DFT results

At the r2SCAN+rVV10 level, the (0001) surface plane of MgCoO$_{3}$ (space group R$\bar{3}$, rhombohedral) (4.5 Å thick) shows a highest spin moment of any atom of 0.747 Bohr magnetons.

According to HSE06, the (110) surface of MgZrPdAg (space group F-43m) (18.6 Å film) has a calculated bandgap of 0.0 eV.

At the DD-RSH-CAM level, Ga substituting for Ni (GaNi) in H$_{2}$NiC$_{2}$N$_{4}$ (space group Pnnm, orthorhombic) (1 in every 4 substituted) (remark: doubtful) shows a calculated width of the largest electronic gap close to E$_{F}$ of 3.001 eV.

At the LDA level, O substituting for B (OB) in AlB2-type ScB$_{2}$ (1 in every 16 substituted) shows a near-Fermi-level density of states (DOS, window half-width ≈ 0.4 eV) of 0.259 states/eV per atom.

According to r2SCAN+rVV10, the (110) surface plane of tetrataenite (NiFe) (8.7 Å thick) has a workfunction of 4.7 eV.

According to r2SCAN+SOC, a neutral C self-interstitial ($\mathrm{C_{i}}$) in Hf$_{3}$Nb$_{3}$TiC$_{7}$ (space group Cm, monoclinic) (42-atom supercell) has a near-Fermi-level density of states (DOS, window half-width ≈ 0.4 eV) of 0.245 states/eV per atom.

According to PBEsol, W substituting for Zr (site 2 of 2) in Zr4NbC5 (space group I4/mmm) (25% W) has a near-Fermi-level density of states (DOS, window half-width ≈ 0.4 eV) of 0.324 states/eV per atom.

According to MACE-MPA-0 (machine-learned potential), Rh$_{2}$Ni (space group P$\bar{3}$m1, trigonal) has a minimum optical phonon frequency ω$_{min}$ at the Γ point (imaginary modes negative) of 71.66 cm^-1.

According to WC, Ti$_{3}$SnN (space group Cmcm, orthorhombic) has a near-Fermi-level density of states (DOS, window half-width ≈ 0.4 eV) of 0.639 states/eV per atom.

At the r2SCAN level, a neutral Cu vacancy in Ba2Au3Cu (space group Fmmm) (36-atom cell) shows a near-Fermi-level density of states (DOS, window half-width ≈ 0.4 eV) of 0.371 states/eV per atom.

At the WC level, the (010) surface of CsNa2F3 (space group Immm) (6.9 Å film) (remark: doubtful: it includes the strain energy of another functional's geometry) shows a surface energy of 0.3 J/m².

At the DD-RSH-CAM level, N substituting for O (NO) in Lu$_{2}$O$_{3}$ (space group R$\bar{3}$c, rhombohedral) (1 in every 18 substituted) (remark: doubtful) shows a calculated width of the largest electronic gap close to E$_{F}$ of 4.000 eV. Experiment gives undoped Lu2O3 (cubic, Ia-3) a band gap of 5.8 eV.

According to r2SCAN, the (001) surface plane of Sr$_{8}$Ca (space group I4/mmm, tetragonal) (11.8 Å thick) has a near-Fermi-level density of states (DOS, window half-width ≈ 0.2 eV) of 1.283 states/eV per atom.

According to LDA, Al substituting for Co (next to 9 Co and 3 Pd) in CoPd (space group P-6m2) (25% Al) has a near-Fermi-level density of states (DOS, window half-width ≈ 0.4 eV) of 0.985 states/eV per atom, a DOS spin polarization near E$_{F}$ of -52.42 %, a total magnetic moment per cell of 5.942 Bohr magnetons and a highest spin moment of any atom of 2.028 Bohr magnetons.

According to r2SCAN+SOC, Ba substituting for Cs (BaCs) (next to 2 Br, 3 Cl and 1 H) in Cs$_{4}$HCl$_{2}$Br (space group P2/m, monoclinic) (1 in every 16 substituted) (remark: doubtful: it includes the strain energy of another functional's geometry) has an energy of substitution of 0.8 eV.

At the PBEsol+DMFT level, W substituting for vanadium ($\mathrm{W_{V}}$) (next to 6 S) in MoVS$_{3}$Se (space group P3m1, trigonal) (1 in every 6 substituted) shows a largest persistent d-electron local moment in the paramagnet of 0.556 Bohr magnetons and a largest instantaneous d-shell moment m$_{inst}$ of 1.856 Bohr magnetons.